Simulation summary

ωB97M-V with measured sublimation enthalpies predicts that the reaction MoBr4(g) + 4/3 (CH3)3CNH2(g) → Mo(s) + 4/3 CH3C(CH2)CH3(g) + 2/3 N2(g) + 4 HBr(g) (remark: this method missed its lab check) has a Δ_rH(298 K) of 1.30 eV.

CCSD(T) with measured sublimation enthalpies and rev-vdW-DF2's formation energy of the solid predicts that the reaction MoOCl4(g) + 5 SiH3Cl(g) → MoSi2(s) + 2 SiCl2(g) + SiO(g) + 5 H2(g) + 5 HCl(g) has a Δ_rH(298 K) of 2.06 eV.

ωB97M(2) with measured sublimation enthalpies gives the reaction Ru(EtCp)(dmpd)(g) + 19 O2(g) → Ru(s) + 14 CO2(g) + 10 H2O(g) (dmpd: 2,4-dimethylpentadienyl) (remark: the same calculation in ωB97M-V missed its lab check) a Δ_rH(298 K) of -81.55 eV.

ωB97M(2) with measured sublimation enthalpies predicts that the reaction Ir(MeCp)(chd)(g) + 63/2 O3(g) → Ir(s) + 12 CO2(g) + 63/2 O2(g) + 15/2 H2O(g) (chd: 1,3-cyclohexadiene) (remark: the same calculation in ωB97M-V missed its lab check) has a Δ_rH(298 K) of -126.37 eV.

ωB97M(2) with measured sublimation enthalpies predicts that the reaction Rh(MeCp)(chd)(g) + 6 N2H4(g) → Rh(s) + 12 HCN(g) + 27/2 H2(g) (chd: 1,3-cyclohexadiene) (remark: the same calculation in ωB97M-V missed its lab check) has a Δ_rH(298 K) of 9.11 eV.

ωB97M-V with measured sublimation enthalpies and rev-vdW-DF2's formation energy of the solid predicts that the reaction 2 Ru(dmbd)(CO)3(g) + 3 SiH3N(CH3)2(g) → Ru2Si3(s) + 3 CH3NCH2(g) + 6 C2H2(g) + 6 CO(g) + 10 H2(g) (dmbd: 2,3-dimethylbutadiene) (remark: this method missed its lab check) has a Δ_rH(298 K) of 17.41 eV.

CCSD(T) with measured sublimation enthalpies and rev-vdW-DF2's formation energy of the solid gives the reaction Ni(PF3)4(g) + 2 SiH3CH3(g) → NiSi2(s) + 4 PF3(g) + 2 H2(g) + 2 CH4(g) a Δ_rH(298 K) of -0.13 eV.

ωB97M-V with measured sublimation enthalpies and rev-vdW-DF2's formation energy of the solid predicts that the reaction Ta(CH3O)5(g) + 2 SiH3N(CH3)2(g) → TaSi2(s) + 2 CH3NCH2(g) + 5 CO(g) + 23/2 H2(g) (remark: this method missed its lab check) has a Δ_rH(298 K) of 9.88 eV.

ωB97M(2) with measured sublimation enthalpies and rev-vdW-DF2's formation energy of the solid predicts that the reaction 2 Ni(CH2CHCH2)2(g) + SiH3CH3(g) → Ni2Si(s) + 7/2 CH3CHCH2(g) + 1/2 CH2CCH2(g) + CH3(g) (remark: the same calculation in ωB97M-V missed its lab check) has a Δ_rH(298 K) of 0.24 eV.

CCSD(T) with measured sublimation enthalpies and rev-vdW-DF2's formation energy of the solid gives the reaction Ti(CH3)Cl3(g) + 2 SiCl4(g) + 6 H2(g) → TiSi2(s) + CH4(g) + 11 HCl(g) a Δ_rH(298 K) of 6.60 eV.

ωB97M(2) with measured sublimation enthalpies and rev-vdW-DF2's formation energy of the solid gives the reaction WOCl4(g) + 4 SiH2Cl2(g) → WSi2(s) + SiCl4(g) + SiCl3OH(g) + H2(g) + 5 HCl(g) (remark: the same calculation in ωB97M-V missed its lab check) a Δ_rH(298 K) of -0.58 eV.